OH-terminated amorphous Al2O3 (7.2 OH nm⁻²), reaction MoO2Br2 → MoO2Br* + Br*, 1.11 nm² supercell, gas pressure 10 Pa | transition-state theory on optB88-vdW//r2SCAN+rVV10 (remark: r2SCAN+rVV10 missed its lab check on sticking probabilities; includes a surface proton's move; one patch of a glass that a learned potential made; other bonds change too; the slab has a lower form; with estimated vibrations) | log10 of the rate constant of the reaction from the adsorbed state in s⁻¹ (250 °C) 1.7